First-principles data

compound; symmetry; case; theory; remark; CBM effective mass [m_0]
CaGa2GeO6; R-3; at 3 GPa; PBEsol; -; 0.36
Sc2O3; Ia-3; on the lattice of In2O3; PBE; -; 1.35
magnesium metagermanate; C2/m; -3% biaxial strain in the (001) plane; PBE; -; 0.32
GaInN2; P63mc; at 8 GPa; PBE; doubtful: the gap is so narrow that the bands may be inverted; 0.07